Task: estimate the PBEsol ΔSCF on r²SCAN+rVV10 geometries result for a Hf atom (in Cl2HHfO; bonded to O and 2 Cl, and to 3 O of the surface) of the adsorbed product of the step O-HfCl3* + H2O → O-HfCl2(OH)* + HCl (earlier: HfCl4 binds at O-H and loses Cl as HCl) on hydroxylated (001) face of monoclinic-phase HfO2 bearing 7.6 bridging OH groups per square nanometer (surface coverage 0.95 nm⁻²) (remark: its lab check passed, but had no case like this; the product may have lower forms; less sure for a transition metal in a compound).
Answer: XPS chemical shift of Hf 4f7/2 from the substrate component 0.46 eV